methylated a-SiO2 (SiOCH model) with 2.8 Si-CH3 and 1.4 OH per nm², reaction [C2H3O2]* + Ru(tmm)(CO)3 → [C2H3O2]Ru(tmm)(CO)2* + CO (Ru(tmm)(CO)3 = tricarbonyl(trimethylenemethane)ruthenium) at a full inhibitor layer of acetic acid (bound by AcOH + OH* → C2H3O2* + H2O; 0.7 per nm²), 1.45 nm² cell, gas at 10 Pa by transition-state theory on HSE06-D3(BJ)//r2SCAN+rVV10 (remark: not checked against measurements; an unconfirmed saddle; one patch of a glass that a learned potential made; the slab may have a lower form; with estimated vibrations) -> log10 of net reaction events per site per second at 150 °C, disregarding competing reactions -19.1, log10 of net reaction events per site per second at 250 °C, disregarding competing reactions -15.6, log10 of net reaction events per site per second at 350 °C, disregarding competing reactions -13.1
180° ferroelectric domain wall lying in the (10-10) plane of wurtzite ZnS, the zigzag inversion boundary IDB* by r2SCAN+rVV10 (remark: not checked against measurements; small changes of the gap are unreliable) -> calculated band gap (of a single domain, on the supercell's k-mesh) 2.78 eV, calculated band gap (with the walls, on the supercell's k-mesh) 2.81 eV, E_VBM − E_VBM(single domain) 0.00 eV, Ec − Ec(single domain) 0.03 eV
cubic RuAl (ruthenium aluminide) (Pm-3m, cubic), (501) face, unreconstructed, vicinal to Al-ended (100), second lowest-energy edge termination in PBEsol at midway chemical potentials, whose least coordinated atom is Al with 8 neighbours, with 0.5 fewer Al atoms per period than the crystal and its terraces would have by r2SCAN+rVV10 on rescaled PBEsol geometries (remark: not checked against measurements) -> surface energy per unit area (chemical potentials midway between the pure elements' limits) 1.92 J/m2
the gas-phase dissociative ionization e⁻ + OsOCl → OsO⁺ + Cl + 2 e⁻ by r2SCAN-D4//ωB97X-D3(BJ) (remark: not checked against measurements; a ground state's spin is unsure) -> thermochemical threshold Eth(0 K) 13.54 eV
reaction 1/2 [RhCl(CO)2]2(g) + 1/6 (CH3)2NNH2(g) → Rh(s) + 1/3 HCN(g) + 2 CO(g) + HCl(g) by ωB97M-V with measured sublimation enthalpies (remark: this method missed its lab check) -> enthalpy of reaction at 298 K 0.89 eV
gas-phase reaction NbCl3 → NbCl2 + Cl by a collision-limit estimate on r2SCAN-D4//PBE0-D3(BJ) with Lindemann falloff (remark: not checked against measurements) -> log10(k_max / s⁻¹) at 300 °C in 100 Pa N2, with k_max an upper bound on the rate constant -24.9
F loss from SiFBr⁺ to give SiBr⁺ in the gas phase by ωB97M-V//ωB97X-D3(BJ) (remark: not checked against measurements) -> dissociation energy at 0 K 3.56 eV
the aqueous cleavage of the Ge-H bond of GeH(GeH3)2-H (a cluster model of germanium) by OH⁻, 2 further explicit waters, etchant at 1 mol/L, an alternative to the lowest path found, direct path with no adduct by r2SCAN-D4/SMD//B3LYP-D4 (remark: this method missed its lab check; ωB97M-V's barriers for Ge and SiGe are far above those from measured etch rates) -> largest free energy barrier at 25 °C measured from the reactants or any preceding minimum 109.6 kJ mol⁻¹